Computed values

At the r2SCAN+rVV10 on rev-vdW-DF2 geometries level, an ordered monolayer of the phosphonic acid C18H39O3P (R-PO(OH)2 → RPO3* + H2, R = octadecyl) on adsorbate-free Ta(110) surface (remark: not checked against measurements; a small difference, which magnifies errors) shows an incremental reaction energy per added molecule (3.72 → 4.35 nm⁻², negative if exothermic) of -2.8 eV and an incremental reaction energy per added molecule (4.35 → 5.21 nm⁻², negative if exothermic) of -5.0 eV.
At the rev-vdW-DF2 level, an ordered monolayer of the phosphonic acid C11H25O3P (R-PO(OH)2 → RPO3H* + H*, R = undecyl, H* on a surface anion) on bare rutile SnO2(110) (remark: not checked against measurements; sensitive to the slab's thickness; a small difference, which magnifies errors; at one density or more, not every molecule is bonded to the surface; at one density or more, a proton has passed between the heads, so the equation gives their average form) shows an incremental reaction energy per added molecule (3.11 → 4.66 nm⁻², negative if exothermic) of -2.0 eV.
According to rev-vdW-DF2, an ordered monolayer of the thiol C11H24S (R-SH → RS* + ½ H2, R = undecyl) on adsorbate-free Rh(111) surface (remark: not checked against measurements; a small difference, which magnifies errors) has an incremental reaction energy per added molecule (4.02 → 4.60 nm⁻², negative if exothermic) of -2.4 eV and an incremental reaction energy per added molecule (4.60 → 5.36 nm⁻², negative if exothermic) of -1.7 eV.
According to BEEF-vdW on rev-vdW-DF2 geometries, an ordered monolayer of the thiol C12H10S (R-SH → RS* + ½ H2, R = biphenyl-4-yl) on bare (110) surface of NiAl (remark: not checked against measurements; a small difference, which magnifies errors) has an incremental reaction energy per added molecule (3.46 → 4.33 nm⁻², negative if exothermic) of -1.8 eV.
According to BEEF-vdW on rev-vdW-DF2 geometries, an ordered monolayer of the sulfonic acid C8H18O3S (R-SO3H → RSO3* + H*, R = octyl, H* on a surface anion) on bare (10-10) surface of AlN (remark: not checked against measurements; a small difference, which magnifies errors) has an incremental reaction energy per added molecule (2.59 → 3.24 nm⁻², negative if exothermic) of -5.6 eV and an incremental reaction energy per added molecule (3.24 → 4.32 nm⁻², negative if exothermic) of -2.5 eV.
According to r2SCAN+rVV10 on rev-vdW-DF2 geometries, an ordered monolayer of C6H6O (R-OH → RO* + ½ H2, R = phenyl) on adsorbate-free Al(111) surface (remark: not checked against measurements; a thicker slab binds a little more weakly; a small difference, which magnifies errors) has an incremental reaction energy per added molecule (3.63 → 4.15 nm⁻², negative if exothermic) of -1.2 eV and an incremental reaction energy per added molecule (4.15 → 4.84 nm⁻², negative if exothermic) of -2.0 eV.
According to BEEF-vdW on rev-vdW-DF2 geometries, an ordered monolayer of the alkyne C12H5F17 (R-C≡CH → RCC* + ½ H2, R = 1H,1H,2H,2H-perfluorodecyl) on adsorbate-free Pt(111) surface (remark: not checked against measurements; a small difference, which magnifies errors) has an incremental reaction energy per added molecule (2.50 → 3.00 nm⁻², negative if exothermic) of -1.5 eV and an incremental reaction energy per added molecule (3.00 → 3.75 nm⁻², negative if exothermic) of -0.9 eV.
According to BEEF-vdW on rev-vdW-DF2 geometries, an ordered monolayer of the phosphonic acid C7H9O3P (R-PO(OH)2 → RPO3H* + ½ H2, R = benzyl) on adsorbate-free Ru(0001) surface (remark: not checked against measurements; a small difference, which magnifies errors) has an incremental reaction energy per added molecule (3.17 → 3.97 nm⁻², negative if exothermic) of -1.4 eV and an incremental reaction energy per added molecule (3.97 → 4.54 nm⁻², negative if exothermic) of 1.0 eV.
According to optB88-vdW on rev-vdW-DF2 geometries, an ordered monolayer of the alcohol C10H5F17O (R-OH → RO* + H*, R = 1H,1H,2H,2H-perfluorodecyl, H* on a surface anion) on bare tetragonal SrTiO3(001), TiO2-ended (remark: not checked against measurements; a small difference, which magnifies errors) has an incremental reaction energy per added molecule (1.65 → 2.20 nm⁻², negative if exothermic) of -1.5 eV and an incremental reaction energy per added molecule (2.20 → 3.30 nm⁻², negative if exothermic) of -2.5 eV.